First-principles data

Compound, Space group, Method, Computed bandgap energy [eV], experiment
LiBS2, I-42d, HSE, 3.4, -
trigonal Mo₄As₂S₁₁, P3, HSE, 1.7, -
RbEuNb2O6, Fm-3m, r²SCAN, 0.0, -
Lu2CuPS2, C2/m, HSE, 0.8, -
orthorhombic FeMgLiF₆, Cmmm, r2SCAN+U, 4.0, -
tetragonal NaSbSe₂, P4₁22, HSE06 with spin-orbit coupling, 1.0, "NaSbSe2 (Fm-3m): band gap 1.3 eV (298 K, approximate)"
Bi2O2Te, I4/mmm, HSE, 0.3, -
monoclinic Li₄P₂Se₆, C2/m, HSE, 2.7, -
cristobalite-type BPO₄, I4̄, r²SCAN, 8.3, -
monoclinic Si₃As₂P, P2/m, HSE, 2.0, -
TlLu5S8, C2/m, HSE, 2.9, -
monoclinic Fe₂K₃Cl₉, Cm, r2SCAN+U+rVV10, 2.1, -